First-principles data

Task: estimate the HSE06 ΔSCF on r2SCAN+rVV10 geometries result for a Cl atom (in ClMoO2; bonded to Mo) of the adsorbed product of the step O-H* + MoO2Cl2 → O-MoO2Cl* + HCl on (-111)-oriented monoclinic HfO2 after surface hydroxylation (2.3 × 10¹⁴ terminal and 2.3 × 10¹⁴ bridging OH groups/cm²) (surface concentration Γ = 0.76 nm⁻²) (remark: not checked against measurements; the product may have lower forms).
Answer: Cl 2p3/2 core-level shift with respect to Mo-bound Cl in gaseous MoO2Cl2 -2.10 eV

Task: estimate the r2SCAN ΔSCF on r2SCAN+rVV10 geometries result for a Cl atom (bonded to Al of the surface) of reacted AlMe2Cl (split into C2H6Al (on Al and F) and Cl (on Al)) on AlN(0001), with three F for every four top Al atoms (coverage 1.00 per nm²) (remark: not checked against measurements; the slab has an unscreened polarization field; other products may be lower).
Answer: core-level Cl 2p3/2 binding-energy shift (relative to Cl bonded to Al in gaseous AlMe2Cl) -0.72 eV, initial-state part of the Cl 2p3/2 shift (relative to Cl bonded to Al in gaseous AlMe2Cl) 0.66 eV and final-state (screening) part of the Cl 2p3/2 shift (relative to Cl bonded to Al in gaseous AlMe2Cl) -1.38 eV

Task: estimate the PBEsol ΔSCF on r2SCAN+rVV10 geometries result for a Cl atom (bonded to Si of the surface) of reacted ClF3 (split into Cl (on Si) and 3 × F (on Si)) on Si(100)-(2×1), with one Cl on each dimer atom (coverage 0.85 per nm²) (remark: not checked against measurements; other products may be lower).
Answer: ΔEB(Cl 2p3/2) relative to Cl bound to 3 F in ClF3(g) -8.41 eV

Q: What does PBEsol ΔSCF on r2SCAN+rVV10 geometries give for a Cl atom (bonded to 3 Ru of the surface) of reacted BCl3 (split into BCl2 (on Ru) and Cl (on Ru)) on clean Ru(0001) (surface concentration Γ = 0.99 nm⁻²) (remark: not checked against measurements; other products may be lower)?
A: The Cl 2p3/2 core-level shift (CLS) from Cl bound to B in gas-phase BCl3 after conversion to the vacuum scale by adding the adsorbate-free surface's work function is -2.76 eV.

Q: What does PBEsol ΔSCF on r2SCAN+rVV10 geometries give for a Cl atom (in Cl3Ta; bonded to Ta; accepting an H bond from O; Cl-Ta 2.33 Å; one of 2 alike) of the adsorbed product of the step O-H* + O-TaCl4* → (O)2TaCl3* + HCl (earlier: TaCl5 binds at O-H and loses Cl as HCl) on non-crystalline SiO2 carrying 4.1 OH per nm² of surface (surface concentration Γ = 0.69 nm⁻²) (remark: not checked against measurements; one small patch, and a learned potential made the glass; the surface is metastable, as it has a lower form; the product may have lower forms)?
A: The chemical shift ΔEb of the Cl 2p3/2 photoelectron line against its mean position for the different Ta-bonded Cl atoms in TaCl5 vapour is -0.50 eV.

Q: What does RPBE ΔSCF on r2SCAN+rVV10 geometries give for a Cl atom (in Cl3Hf; bonded to Hf; one of 2 alike) of the adsorbed product of the step HfCl4 → HfCl3* + Cl* on bare Pt(111) (coverage 0.94 per nm²) (remark: not checked against measurements; the program warned about the relaxation's electronic state; the product may have lower forms)?
A: The Cl 2p3/2 core-level shift (CLS) from Cl bound to Hf in gas-phase HfCl4 after conversion to the vacuum scale by adding the adsorbate-free surface's work function is -2.48 eV.

Q: What does PBEsol ΔSCF on r2SCAN+rVV10 geometries give for a Cl atom (bonded to 3 Mo of the surface) of reacted BCl3 (split into BCl2 (on Mo and O) and Cl (on Mo)) on Mo(110), with half a layer of O in threefold hollows (2×1) (coverage 0.89 per nm²) (remark: not checked against measurements; other products may be lower)?
A: The Cl 2p3/2 core-level shift (CLS) from Cl bound to B in gas-phase BCl3 after conversion to the vacuum scale by adding the adsorbate-free surface's work function is -2.68 eV.

Task: estimate the RPBE ΔSCF on r2SCAN+rVV10 geometries result for a Cl atom (bonded to Al) of intact adsorbed AlCl3 on clean (110) surface of RuAl (surface concentration Γ = 1.00 nm⁻²) (remark: not checked against measurements; at best metastable, as a reacted form is lower).
Answer: Cl 2p3/2 core-level shift (CLS) from Cl bound to Al in gas-phase AlCl3 after conversion to the vacuum scale by adding the adsorbate-free surface's work function -3.21 eV

Q: What does PBEsol ΔSCF on r2SCAN+rVV10 geometries give for a Cl atom (in BCl2; bonded to B) of reacted BCl3 (split into BCl2 (on Ni and Si) and Cl (on Si)) on clean (010) face of orthorhombic NiSi (Pnma, shortest axis b) (surface concentration Γ = 0.89 nm⁻²) (remark: not checked against measurements; the thin slab distorts; the surface is metastable, as it has a lower form; other products may be lower)?
A: The Cl 2p3/2 core-level shift (CLS) from Cl bound to B in gas-phase BCl3 after conversion to the vacuum scale by adding the adsorbate-free surface's work function is -3.59 eV.

Q: What does PBEsol ΔSCF on r2SCAN+rVV10 geometries give for a Cl atom (in Cl4Ta; bonded to Ta, and to Ir of the surface; one of 3 alike) of the adsorbed product of the step TaCl5 → TaCl4* + Cl* on clean Ir(111) (surface concentration Γ = 0.98 nm⁻²) (remark: not checked against measurements; the product may have lower forms)?
A: The Cl 2p3/2 CLS w.r.t. site-averaged Ta-bound Cl in TaCl5(g) (adsorbate-free surface WF added) is -1.58 eV.

Q: What does r2SCAN ΔSCF on r2SCAN+rVV10 geometries give for a Cl atom (in Cl3Hf; bonded to Hf; accepting an H bond from O; one of 3 alike) of the adsorbed product of the step O-H* + HfCl4 → O-HfCl3* + HCl on (OH + H)/Si0.5Ge0.5(100) (Si–OH and Ge–H on each dimer, alternate sides of the row) (surface concentration Γ = 0.82 nm⁻²) (remark: not checked against measurements; one random arrangement of the alloy; the product may have lower forms)?
A: The Cl 2p3/2 core-level shift with respect to Hf-bound Cl in gaseous HfCl4 is -1.67 eV, the Cl 2p3/2 BE shift, initial-state part (reference: Cl bonded to Hf in gas-phase HfCl4) is -0.40 eV and the screening contribution to the Cl 2p3/2 binding energy shift with respect to Cl bound to Hf in gaseous HfCl4 is -1.27 eV.

Task: estimate the HSE06 ΔSCF on r2SCAN+rVV10 geometries result for a Cl atom (in CH3Cl2Si; bonded to Si, and to Al of the surface) of reacted SiMeCl3 (split into CH3Cl2Si (on Al and O) and Cl (on Al)) on pristine α-Al2O3(0001) (surface concentration Γ = 0.73 nm⁻²) (remark: not checked against measurements; other products may be lower).
Answer: core-level Cl 2p3/2 binding-energy shift (relative to Cl bonded to Si in gaseous SiMeCl3) -0.68 eV